Computed values

ZrPd2RuSi4 [Pm] by DFT (r2SCAN) => mean distance from the Ru site to its 6 nearest neighbours 2.385 Å
RuTeCl [#12] by r²SCAN+rVV10 => mean distance from the Ru site to its 6 nearest neighbours 2.551 Å